Compound	Space group	Case	Functional	Result	observed
Ca<sub>2</sub>In<sub>2</sub>O<sub>5</sub>	#62	-	Boltzmann equation in the hybrid HSE06	κ<sub>C</sub>/(κ<sub>P</sub> + κ<sub>C</sub>) at 300 K (phonon BTE, HSE06) 13.02 %; κ<sub>L</sub> anisotropy (max/min) at 300 K from the HSE06 phonon BTE 1.16; κ<sub>L</sub> along the lowest-κ direction at 300 K (HSE06, BTE) 3.76 W/(m K); mean relative phonon linewidth at 300 K (BTE, HSE06) 2.28 %; κ<sub>l</sub>,avg (HSE06, T = 300 K) 4.01 W/(m K)	-
Y<sub>4</sub>Ni<sub>3</sub>Ir	#25	-	r²SCAN	calculated energy band gap 0.00 eV	-
Y4BiTe3	R-3m	-	r2SCAN+D4	shear modulus μ 31 GPa; modulus of elasticity in tension 80 GPa	-
Ru<sub>2</sub>Ge<sub>3</sub>	#60	-	DD-r2SCANH with spin-orbit coupling	calculated energy band gap 0.70 eV	band gap = 0.52 eV (orthorhombic, resistivity vs temperature)
ZnAlBS<sub>4</sub>	#82	-	r²SCAN	magnetization M 0.00 Bohr magnetons per atom	-
TlHfTe<sub>2</sub>	#166	-	r2SCAN+rVV10	magnetization M 0.00 Bohr magnetons per atom	-
ZnTa2O6	P42/mnm	-	r²SCAN	r2SCAN phonon thermal conductivity in the a direction at 300 K from Boltzmann transport theory 4.72 W/(m K); b-axis lattice thermal conductivity at 300 K from the Boltzmann transport equation with r2SCAN 4.72 W/(m K); lattice thermal conductivity κ<sub>L</sub> in the c direction at 300 K from the phonon BTE with the r2SCAN functional 4.15 W/(m K); phonon MFP at 50% of cumulative κ<sub>L</sub> at 300 K from the Boltzmann transport equation with r2SCAN 12.2 nm; Tr(κ<sub>L</sub>)/3 of the isotopically pure material at 300 K (BTE, r2SCAN functional) 4.55 W/(m K); 4-phonon to total scattering rate ratio for heat-carrying modes (phonon BTE, r2SCAN, 300 K) 12.5 %	-
CuIn<sub>2</sub>PS<sub>2</sub>	#119	-	Boltzmann equation in r2SCAN	fractional contribution of intermode tunnelling to κ<sub>ph</sub> at T = 300 K from the phonon Boltzmann equation in r2SCAN 1.19 %; ratio of maximum to minimum directional lattice thermal conductivity at 300 K from the Boltzmann transport equation with the r2SCAN functional 1.32; κ<sub>lat</sub> along the lowest-conductivity axis (T = 300 K, BTE, r²SCAN) 6.58 W/(m K); mean relative phonon linewidth at 300 K (r2SCAN) 1.9 %; r2SCAN direction-averaged lattice thermal conductivity κ<sub>L</sub> at 300 K 7.99 W/(m K)	-
SrIn2O4	Pnma	temperature: 300	Boltzmann equation in the hybrid HSE06	mean phonon thermal conductivity at 300 K from Boltzmann transport with the HSE06 hybrid functional 6.41 W/(m K); κ<sub>L</sub> along the lowest-κ direction at 300 K (HSE06, BTE) 4.58 W/(m K); κ<sub>L</sub> anisotropy (max/min) at 300 K from the HSE06 phonon BTE 2.10; mean relative phonon linewidth at 300 K (BTE, HSE06) 2.22 %; κ<sub>C</sub>/(κ<sub>P</sub> + κ<sub>C</sub>) at 300 K (phonon BTE, HSE06) 6.86 %	-
Ba<sub>2</sub>PtAl	#160	-	PBEsol	bulk modulus B 18 GPa	-
pyrite-type PdAs<sub>2</sub>	-	-	PBEsol	Allen–Dynes logarithmic average frequency 16.7 meV; electron–phonon coupling constant times mean square phonon energy 50 meV²	-
rock salt ScAs	-	-	r²SCAN	Fermi velocity (RMS average) 7.14 10⁵ m/s; ħω_p,a 2.62 eV; plasma frequency along the b axis 2.62 eV; Drude plasma frequency for E ∥ c 2.62 eV	-
14H-SiC	-	-	DD-RSH-CAM	calculated energy band gap 2.93 eV	SiC (4H, P63mc): band gap = 3.2 eV (298 K)
Ti<sub>2</sub>GaN MAX phase	-	partner: Ti(0001), face: (0 0 1)	r²SCAN	adhesion work on the Ti(0001) surface (r2SCAN meta-GGA) 4.36 J m-2; r2SCAN wetting ratio with Ti(0001) 0.99	-
NbW<sub>2</sub>Mo<sub>8</sub> (11-2)	#12	-	r²SCAN	E<sub>vac</sub> − E<sub>F</sub> 3.81 eV	-
Bi<sub>3</sub>AsSe<sub>3</sub>	#160	-	HSE06	magnetization M 0.00 Bohr magnetons per atom	-
Ag<sub>2</sub>HgSiTe<sub>4</sub>	#82	temperature: 300	r2SCAN+rVV10	lattice thermal conductivity κ<sub>L</sub> in the c direction at 300 K from the phonon BTE with the r2SCAN functional 0.37 W/(m K)	-
Sr<sub>2</sub>AgCoN<sub>2</sub>	#47	-	HSE06	calculated energy band gap 1.25 eV	-
Sr<sub>3</sub>(BO<sub>3</sub>)As (10-12)	#194	-	r2SCAN+rVV10	ionization potential (IP) 2.31 eV	-
Ac3S4	Cmmm	-	r²SCAN	bulk modulus B 49 GPa	-
ordered Sc<sub>0.125</sub>Al<sub>0.875</sub>N	#8	-	DD-RSH-CAM	calculated energy band gap 6.06 eV	-
LiSmTe<sub>2</sub>	#166	-	Boltzmann equation in r2SCAN	mean ratio of phonon line width to phonon frequency at 300 K (DFT-BTE, r2SCAN) 26.00 %	-
MnSnF<sub>6</sub>	#148	-	HSE06	calculated direct band gap 4.11 eV; crystal density 3.69 g/cm3; energy relative to competing phases -113 meV per atom	density = 3.99 g/cm³ (LiSbF6 type, from X-ray cell)
Ga2GeSe	I-42d	-	Boltzmann equation in r2SCAN+rVV10	fractional contribution of intermode tunnelling to κ<sub>ph</sub> at T = 300 K from the phonon Boltzmann equation in r2SCAN 1.74 %; ratio of maximum to minimum directional lattice thermal conductivity at 300 K from the Boltzmann transport equation with the r2SCAN functional 1.06; κ<sub>lat</sub> along the lowest-conductivity axis (T = 300 K, BTE, r²SCAN) 10.25 W/(m K); mean ratio of phonon line width to phonon frequency at 300 K (DFT-BTE, r2SCAN) 1.10 %; lattice thermal conductivity (κ<sub>xx</sub> + κ<sub>yy</sub> + κ<sub>zz</sub>)/3 at 300 K (r2SCAN, BTE) 10.63 W/(m K)	-
ZnGeAsP	#24	-	Boltzmann equation in r2SCAN	fractional contribution of intermode tunnelling to κ<sub>ph</sub> at T = 300 K from the phonon Boltzmann equation in r2SCAN 0.43 %; ratio of maximum to minimum directional lattice thermal conductivity at 300 K from the Boltzmann transport equation with the r2SCAN functional 1.05; κ<sub>lat</sub> along the lowest-conductivity axis (T = 300 K, BTE, r²SCAN) 22.28 W/(m K); mean relative phonon linewidth at 300 K (r2SCAN) 0.7 %; lattice thermal conductivity (κ<sub>xx</sub> + κ<sub>yy</sub> + κ<sub>zz</sub>)/3 at 300 K (r2SCAN, BTE) 22.66 W/(m K)	-
Zn<sub>3</sub>V<sub>2</sub>O<sub>8</sub>	#64	-	Boltzmann equation in r2SCAN	fractional contribution of intermode tunnelling to κ<sub>ph</sub> at T = 300 K from the phonon Boltzmann equation in r2SCAN 16.72 %; ratio of maximum to minimum directional lattice thermal conductivity at 300 K from the Boltzmann transport equation with the r2SCAN functional 1.26; κ<sub>lat</sub> along the lowest-conductivity axis (T = 300 K, BTE, r²SCAN) 3.05 W/(m K); mean relative phonon linewidth at 300 K (r2SCAN) 3.9 %; r2SCAN direction-averaged lattice thermal conductivity κ<sub>L</sub> at 300 K 3.32 W/(m K)	-
Mg<sub>3</sub>Ga<sub>2</sub>Se<sub>6</sub>	#146	-	r2SCAN+U	atomic volume 26.5 A^3/atom	-
mullite-type Bi<sub>2</sub>Ga<sub>4</sub>O<sub>9</sub>	-	-	r²SCAN	crystal density 7.14 g/cm3; energy relative to competing phases -21 meV per atom; atomisation energy per atom 4.61 eV/atom	-
Ba<sub>3</sub>PdIn<sub>2</sub>	#15	-	r²SCAN	calculated energy band gap 0.00 eV	-
La<sub>2</sub>CuIn<sub>8</sub>	#123	-	r²SCAN	bulk modulus B 57 GPa	-
Ca<sub>3</sub>MgH<sub>2</sub>	#63	-	r²SCAN	r2SCAN plasma frequency 2.86 eV; r2SCAN resistivity of a square wire of width 8 nm at 300 K 28.5 micro-ohm cm; electrical resistivity due to phonon scattering at 77 K, calculated with Ziman's formula and the r2SCAN functional 4.78 micro-ohm cm; τ<sub>Drude</sub> (300 K, r2SCAN) 20.5 fs; temperature coefficient of resistivity (TCR) due to electron-phonon scattering at 300 K 0.383 % per K; resistivity anisotropy ρ<sub>max</sub>/ρ<sub>min</sub> (r2SCAN) 2.90	-
Na2Cu2HfS4	C2/m	-	r2SCAN+rVV10	ΔH<sub>f</sub> -1.22 eV/atom	-